Simulation summary

According to EAM (force field), the (0 0 1) Cu₃Ni₂ surface in No. 12 (t_film = 4.0 Å) has an E_surf of 2.1 J m⁻². At the DFT-PBE level, the (100) surface of W2MoSi6 in C2/m (7.9 Å film) shows an E_surf of 2.4 J m⁻². According to SevenNet-0 (machine-learned potential), the (0 0 1) NbPZr surface in No. 62 (t_film = 12.4 Å) has an E_surf of 2.0 J m⁻². According to PET-MAD-S 1.6 (machine-learned potential), the (112̄0) AlGaN₂ surface in No. 160 (t_film = 7.8 Å) has an E_surf of 2.2 J m⁻². According to WC, the (1 1 0) silicon-II surface (t_film = 11.8 Å) (remark: doubtful: it includes the strain energy of another functional's geometry) has an E_surf of 1.3 J m⁻². Measurements on Si (Fd-3m) find a surface energy of 1.81 J/m² (single crystal, (110) face, double cantilever beam). According to DFT-r2SCAN, the (10-10) surface of MoCrC2 in P-3m1 (7.3 Å film) (remark: doubtful: it includes the strain energy of another functional's geometry) has an E_surf of 2.3 J m⁻². According to DFT-PBE, the (1 0 0) As₄Ga₂In₃P surface in No. 44 (t_film = 4.2 Å) has an E_surf of 0.4 J m⁻². According to DFT-PBE, the (112̄0) GaInSb₂ surface in No. 156 (t_film = 4.5 Å) (remark: doubtful: it includes the strain energy of another functional's geometry) has an E_surf of 0.3 J m⁻². According to DFT-r2SCAN, the (1 1 0) TaW surface in No. 67 (t_film = 6.6 Å) has an E_surf of 3.5 J m⁻². According to DFT-PBE, the (010) surface of Ba2Sn in Pnma (11.4 Å film) has an E_surf of 0.4 J m⁻². At the DFT-PBEsol level, the (0 0 1) PdPtTe₄ surface in No. 14 (t_film = 9.9 Å) shows an E_surf of 0.4 J m⁻². At the PBE+D3(BJ) level, the (1 0 0) LaSbTe surface in No. 129 (t_film = 6.5 Å) (remark: doubtful: it includes the strain energy of another functional's geometry) shows an E_surf of 1.2 J m⁻². At the DFT-PBEsol level, the (1 0 0) Al₄Ba surface in No. 139 (t_film = 6.8 Å) shows an E_surf of 0.9 J m⁻². According to DFT-PBE, the (1 0 0) NbO₄Ti surface in No. 119 (t_film = 3.9 Å) has an E_surf of 0.5 J m⁻². At the WC level, the (1 1 1) body-centered cubic gold surface (t_film = 3.7 Å) (remark: doubtful: it includes the strain energy of another functional's geometry) shows an E_surf of 1.3 J m⁻². In the lab, Au (Fm-3m) shows a mean surface energy of 1.4 J/m² (solid-vapor). According to DFT (LDA), the (1 1 0) AlHfPd surface in No. 216 (t_film = 4.3 Å) (remark: doubtful: it includes the strain energy of another functional's geometry) has an E_surf of 1.8 J m⁻². According to vdW-DF-C09, the (10-10) surface of wurtzite InN in P63mc (6.1 Å film) (remark: doubtful: it includes the strain energy of another functional's geometry) has an E_surf of 1.5 J m⁻². At the PW91 level, the (112̄0) Mg₂S₃Se₂Zn₃ surface in No. 160 (t_film = 7.9 Å) (remark: doubtful: it includes the strain energy of another functional's geometry) shows an E_surf of 0.5 J m⁻². At the PET-OMat-S (machine-learned potential) level, the (1 0 0) CdSe₅Zn₄ surface in No. 119 (t_film = 8.0 Å) shows an E_surf of 0.3 J m⁻². According to EAM (force field), the (110) surface of TiAgAl2 in P4/mmm (8.1 Å film) has an E_surf of 1.0 J m⁻². At the PET-OMAD-S (machine-learned potential) level, the (0 1 0) Mo₄W surface in No. 69 (t_film = 8.8 Å) shows an E_surf of 3.1 J m⁻². At the WC level, the (001) surface of CrSi in P213 (4.5 Å film) (remark: doubtful: it includes the strain energy of another functional's geometry) shows an E_surf of 2.2 J m⁻². According to PET-MAD-S 1.6+D3(BJ) (machine-learned potential), the (112̄0) Se₂Te₃Zn₅ surface in No. 160 (t_film = 6.3 Å) has an E_surf of 0.5 J m⁻². At the PET-OMat-S (machine-learned potential) level, the (10-10) surface of wurtzite GaN in P63mc (8.4 Å film) shows an E_surf of 1.6 J m⁻². At the PET-OMAD-S (machine-learned potential) level, the (112̄0) Ga₃P₂Sb surface in No. 156 (t_film = 4.0 Å) shows an E_surf of 0.5 J m⁻². At the DFT-PBE level, the (100) surface of Na2PdAs2 in Cmcm (6.0 Å film) shows an E_surf of 0.2 J m⁻². According to DFT-PBE, the (0 1 0) HZO surface in No. 11 (t_film = 7.2 Å) has an E_surf of 0.9 J m⁻². According to MACE-MPA-0 (machine-learned potential), the (1 0 0) NbV surface in No. 65 (t_film = 4.8 Å) has an E_surf of 2.2 J m⁻². At the DFT (LDA) level, the (1 1 0) AlNiRuTi surface in No. 99 (t_film = 4.3 Å) (remark: doubtful: it includes the strain energy of another functional's geometry) shows an E_surf of 2.2 J m⁻². According to SevenNet-0 (machine-learned potential), the (11-20) surface of InAl2BSb4 in R3m (6.3 Å film) has an E_surf of 0.2 J m⁻². According to DFT-PBE, the (1 1 0) B2 rubidium bromide surface (t_film = 8.6 Å) (remark: doubtful: it includes the strain energy of another functional's geometry) has an E_surf of 0.1 J m⁻². According to MACE-MPA-0 (machine-learned potential), the (112̄0) AlAsGaSb surface in No. 156 (t_film = 10.6 Å) has an E_surf of 0.4 J m⁻².